DFT results

HSE06 on r2SCAN geometries run on amorphous InGaZnO4, Zn atom (bonded to 4 O at 1.87 to 2.19 Å) (the higher in coupling of 2 such), defect-free, quenched sample 2 (remark: such values missed their lab check; a learned potential made the glass) finished: QCC C_Q for Zn-67 = 34.4 MHz